Compound	Case	Functional	Remark	Result
polar Pca2₁ Hf0.5Zr0.5O2 containing Ca on 3.12% of cation sites together with compensating O-site vacancies on 1.56% of O sites	(111) film, equibiaxial strain -1%, one SQS realization (Zr16Hf15CaO63), lowest unconstrained path found for polarization switching in 32 f.u.	DFT (LDA)	not checked against measurements	polarization reversal barrier 40.6 meV per formula unit
polar orthorhombic (Pca21) ZrO2 with Ca on 3.12% of the cation sites and compensating vacancies on 1.56% of the O sites	(111) film at -2% biaxial strain, one quasi-random Zr31CaO63 cell, lowest unconstrained path found for polarization reversal in 32 formula units	DFT (r2SCAN)	not checked against measurements	polarization reversal barrier 23.1 meV per formula unit
polar Pca2₁ HfO2 containing Al on 6.25% of cation sites together with compensating O-site vacancies on 1.56% of O sites	Hf30Al2O63 SQS (one configuration), (111) film strained biaxially by +1%, collective polarization reversal with role reversal of polar and spacer layers	DFT (LDA)	not checked against measurements	polarization reversal barrier 87.5 meV per formula unit; relative energy of the reversed state (initial state = 0, dopants not redistributed) 28.3 meV per formula unit; c-axis spontaneous polarization, half the polarization change on switching 46.5 μC cm⁻²
wz-Al0.67Sc0.33N with Ge and compensating vacancies on 6.25% and 2.08% of the cation lattice sites, respectively	zero pressure, single Al28Sc16Ge3N48 SQS realization, lowest switching path found with all atoms free to move independently, 48 f.u.	DFT-PBEsol	not checked against measurements	polarization reversal barrier 59.7 meV per formula unit
polar Pca2₁ ZrO2 containing Y on 6.25% of cation sites together with compensating O-site vacancies on 1.56% of O sites	(111)-oriented film at 0% epitaxial strain, biaxial, one Zr30Y2O63 special quasirandom structure, uniform switching through the t-phase	DFT-PBEsol	not checked against measurements	polarization reversal barrier 31.7 meV per formula unit; relative energy of the reversed state (initial state = 0, dopants not redistributed) 13.0 meV per formula unit; c-axis spontaneous polarization, half the polarization change on switching 48.8 μC cm⁻²
polar orthorhombic (Pca21) HfO2 with Ce on 12.5% of the cation sites, with the dopants filling adjacent cation planes in turn, normal to the polar phase's c axis	stress-free, Hf28Ce4O64 cell, uniform polarization reversal with oxygen crossing the cation planes, through Pbcm	DFT (LDA)	not checked against measurements	polarization reversal barrier 161.8 meV per formula unit; relative energy of the reversed state (initial state = 0, dopants not redistributed) -0.1 meV per formula unit; c-axis spontaneous polarization, half the polarization change on switching 71.4 μC cm⁻²
wurtzite GaN with B on 4.17% of the cation sites	stress-free, one quasi-random Ga46B2N48 cell, lowest unconstrained path found for polarization reversal in 48 formula units	DFT (LDA)	not checked against measurements	polarization reversal barrier 115.5 meV per formula unit
polar Pca2₁ HfO2 with cation-site La and anion-site F fractions of 6.25% and 3.12% respectively	zero stress, single Hf30La2O62F2 SQS, homogeneous polarization switching via Pbcm, O ions crossing the cation planes	DFT (r2SCAN)	not checked against measurements	polarization reversal barrier 176.8 meV per formula unit; relative energy of the reversed state (initial state = 0, dopants not redistributed) 7.1 meV per formula unit; c-axis spontaneous polarization, half the polarization change on switching 68.7 μC cm⁻²
wz-AlN:In (16.7 at.% of cations) with In in unbroken [0001] columns	zero stress, Al40In8N48 supercell, lowest-energy unconstrained polarization switching path found for 48 formula units	r2SCAN+rVV10	not checked against measurements	polarization reversal barrier 99.0 meV per formula unit
polar o-ZrO2 (Pca2_1) with a cation sublattice that is 6.25% Mo and 3.12% vacant, the vacancies compensating the Mo	zero stress, single Zr29Mo2O64 SQS, homogeneous polarization switching via the tetragonal phase	DFT (LDA)	not checked against measurements	polarization reversal barrier 39.9 meV per formula unit; relative energy of the reversed state (initial state = 0, dopants not redistributed) 3.9 meV per formula unit; c-axis spontaneous polarization, half the polarization change on switching 56.9 μC cm⁻²
HfO2 (Pca2₁)	(001) film at -1% in-plane biaxial strain, single-domain switching, cross-plane oxygen motion through Pbcm	DFT-PBEsol	not checked against measurements	polarization reversal barrier 172.0 meV per formula unit; c-axis spontaneous polarization, half the polarization change on switching 67.2 μC cm⁻²
polar orthorhombic (Pca21) ZrO2 with Co on 6.25% of the cation sites and compensating vacancies on 3.12% of the O sites	stress-free, one quasi-random Zr30Co2O62 cell, uniform polarization reversal with the polar and spacer layers swapping roles	DFT (r2SCAN)	not checked against measurements	polarization reversal barrier 45.1 meV per formula unit; relative energy of the reversed state (initial state = 0, dopants not redistributed) 40.8 meV per formula unit; c-axis spontaneous polarization, half the polarization change on switching 43.0 μC cm⁻²
Pca21-phase HfO2 with Zr on 50% of cation sites, the Zr dopants taking adjacent cation planes normal to the polar phase's c axis in succession	polarization flipped uniformly in a stress-free Hf16Zr16O64 cell, polar layers and nonpolar spacers trading roles	r2SCAN+rVV10	not checked against measurements; another path to the same state is lower	polarization reversal barrier 95.7 meV per formula unit
Ge-doped, O-deficient polar orthorhombic Pca2_1 ZrO2 with Ge on 3.12% of cation sites and uncompensated vacancies on 3.12% of O sites	zero stress, single Zr31GeO62 SQS, homogeneous polarization switching via the tetragonal phase	DFT (LDA)	not checked against measurements	polarization reversal barrier 30.4 meV per formula unit; relative energy of the reversed state (initial state = 0, dopants not redistributed) 23.5 meV per formula unit; c-axis spontaneous polarization, half the polarization change on switching 50.6 μC cm⁻²
Ti-alloyed polar Pca2₁ HfO2 with Ti on 6.25% of cation sites	(111) film, equibiaxial strain +1%, one SQS realization (Hf30Ti2O64), lowest unconstrained path found for polarization switching in 32 f.u.	HSE06 on r2SCAN+rVV10 geometries	not checked against measurements	polarization reversal barrier 20.2 meV per formula unit
Y-doped wurtzite Al0.67Sc0.33N with Y on 16.7% of cation sites	zero stress, one Al24Sc16Y8N48 SQS supercell, coherent switching path through the planar layered-hexagonal structure	DFT (LDA)	not checked against measurements	polarization reversal barrier 54.1 meV per formula unit; relative energy of the reversed state (initial state = 0, dopants not redistributed) 0.2 meV per formula unit